r2SCAN+SOC predicts that Cu₄GaP₁₀ (R3m) has a density of states within about 0.4 eV of the Fermi level of 0.329 states/eV per atom.
HSE06 hybrid DFT predicts that Ta₅WMo₆ (Immm) has a density of states within about 0.4 eV of the Fermi level of 0.519 states/eV per atom.
vdW-DF3-opt2 predicts that Zr₂IrPtCu₂Al₂ (P-4m2) has a density of states within about 0.4 eV of the Fermi level of 0.500 states/eV per atom.
DFT (PBEsol) gives a Rb-for-Ba substitution (RbBa) (site 2 of 2) in Ba₂Bi₂O₇ (Imma) (on 1 of 8 sublattice sites) a density of states within about 0.4 eV of the Fermi level of 0.434 states/eV per atom.
OFR2 gives Pt substituting for Au in La2AuIn8 (P4/mmm) (1 in 4) a density of states within about 0.4 eV of the Fermi level of 0.450 states/eV per atom.
DFT (PBEsol) predicts that InGa2AsSb2 (P3m1) has a density of states within about 0.4 eV of the Fermi level of 0.095 states/eV per atom.
DFT (PBEsol) predicts that a neutral vacancy on the Nb sublattice (VNb) (5-fold site) in Nb₆Si₅ (C2/c) (44 atoms per supercell) has a density of states within about 0.4 eV of the Fermi level of 0.530 states/eV per atom.
r2SCAN meta-GGA gives a Li-for-Ga substitution (LiGa) in Zr₂GaC (R3m) (on 1 of 7 sublattice sites) a density of states within about 0.4 eV of the Fermi level of 0.443 states/eV per atom.
r2SCAN meta-GGA gives CaNi₄Si₂ (P4₂/mnm) a density of states within about 0.4 eV of the Fermi level of 0.542 states/eV per atom.
HISS predicts that a Zn-for-Si substitution (ZnSi) in Fe₂GaSi (P4/mmm) (on 1 of 8 sublattice sites) has a density of states within about 0.4 eV of the Fermi level of 0.242 states/eV per atom, a spin polarisation near the Fermi level of 0.90 % and a largest spin moment on one atom of 2.578 μB.
OFR2 predicts that Ag₃Cd (Pm-3m) has a density of states within about 0.4 eV of the Fermi level of 0.266 states/eV per atom.
HSE06 hybrid DFT predicts that neutral antisite Se on the Co sublattice (SeCo) in a sheet of CoPtSe₄ (36 atoms per supercell) has a density of states within about 0.4 eV of the Fermi level of 0.289 states/eV per atom.
r2SCAN+SOC gives Zr₁₀Ta₂AsN₁₁ (P1) a density of states within about 0.4 eV of the Fermi level of 0.324 states/eV per atom.
r2SCAN+SOC predicts that a neutral Ge-on-Au antisite (next to 11 Au and 1 Ge) in Au8Ge (I4/mmm) (27-atom cell) has a density of states within about 0.4 eV of the Fermi level of 0.333 states/eV per atom.
r2SCAN meta-GGA gives a Hf-for-Sc substitution (HfSc) in SrScSb (I4/mmm) (on 1 of 10 sublattice sites) a density of states within about 0.4 eV of the Fermi level of 0.985 states/eV per atom.
HSE06 hybrid DFT gives TaNb₂Co₉ (R-3m) a density of states within about 0.4 eV of the Fermi level of 0.429 states/eV per atom.
r2SCAN meta-GGA predicts that a S-for-O substitution (SO) in Ba₂UCoO₆ (Fm-3m) (on 1 of 24 sublattice sites) (remark: doubtful) has a density of states within about 0.4 eV of the Fermi level of 0.158 states/eV per atom and a spin polarisation near the Fermi level of -19.58 %.
TASK gives TiMoCoAl (F-43m) a density of states within about 0.4 eV of the Fermi level of 0.387 states/eV per atom, a spin polarisation near the Fermi level of 53.32 % and a largest spin moment on one atom of 1.772 μB.
optB88-vdW predicts that a W-for-In substitution (WIn) in Cu3Au-type Pt₃In (on 1 of 8 sublattice sites) has a density of states within about 0.4 eV of the Fermi level of 0.571 states/eV per atom.
r2SCAN meta-GGA gives Bi substituting for V in VPd3 (Pm-3m) (1 in 8) (remark: not the ground state) a density of states within about 0.4 eV of the Fermi level of 0.828 states/eV per atom, a spin polarisation near the Fermi level of 52.98 %, a net spin moment of the cell of 11.34 μB and a largest spin moment on one atom of 1.914 μB.
SCAN+rVV10 predicts that a neutral H interstitial (Hᵢ) in LaCu₅ (F-43m) (24 atoms per supercell) has a density of states within about 0.4 eV of the Fermi level of 0.414 states/eV per atom.
r2SCAN+SOC predicts that Ta5NbC3 (P3m1) has a density of states within about 0.4 eV of the Fermi level of 0.237 states/eV per atom.
HSE06 hybrid DFT predicts that V₄NiPd₂ (Cmmm) has a density of states within about 0.4 eV of the Fermi level of 0.701 states/eV per atom, a highest zone-centre vibration of the computed cell of 387.3 cm⁻¹ and an energy of mixing from V4Ni3 and V4Pd3 in the P6/mmm structure of -13.18 meV/atom.
MS-PBEl gives Ca2Rh4AlSi3 (C222) a density of states within about 0.4 eV of the Fermi level of 0.426 states/eV per atom.